DFT results

When an adlayer of IrCp on Ir(111) (1.03 nm² cell) is calculated with r²SCAN+rVV10//rev-vdW-DF2 (remark: not checked against measurements; a forced packing, past saturation), the mean formation energy per adsorbate at 4.8 per nm², against Ir(s), CH4(g) and H2(g) is 6.48 eV.